Simulation summary

[r2SCAN+rVV10] Au2IrWSe6 (#11): theoretical density = 9.44 g/cc, formation energy with respect to competing phases = 114 meV/atom, cohesive energy (E_coh) = 4.23 eV atom⁻¹, electronic DOS g(E_F) = 0.17 per eV per atom